DFT results

crystal  space group  method  result
quadruple perovskite TbCu3Fe4O12  -  DFT (r2SCAN)  mean spins with what they induce (Fe) 4.64 μB
ZnMnIrO6  P-31c  DFT (r2SCAN)  mean spins with what they induce (Mn) 2.9 μB; mean spins with what they induce (Ir) 2.63 μB